DFT results

Compound & Symmetry & System & Method & Result \\
\hline
CdLaCsTe$_3$(041) slab & Cmcm & - & r²SCAN+rVV10 & surface energy 0.4 J/m2 \\
Zr$_2$HfN & C222$_1$ & spin-orbit: if heavy & Ziman's formula (on r²SCAN's electron-phonon coupling, with PBEsol's spin-orbit correction) & rise of the phonon-limited resistivity with temperature at 300 K in r2SCAN, with any correction for spin-orbit coupling 0.372 % per K \\
GaMg$_7$ & P4/mmm & - & r²SCAN+rVV10 & volume 21 Å³/atom \\
InLa$_2$(0001) slab & P6$_3$/mmc & - & PBEsol & work function 2.9 eV \\
ZnFeMn$_2$N & P4/mmm & - & r2SCAN & largest atomic moment 3.04 μB; magnetisation 0.00 T; size of the spin polarisation at Fermi level 0.00 %; lead of parallel spins over the best other order -15 meV per magnetic atom \\
Na$_2$ErCO$_7$P & P2$_1$/m & - & PBE0 & static dielectric constant 7 \\
Sc$_3$BiSe$_2$ & C2/c & - & r2SCAN & formation energy -1.4 eV/atom \\
Ni$_2$YGe$_2$ & I4/mmm & - & r2SCAN & net magnetic moment 0.0 μB/atom \\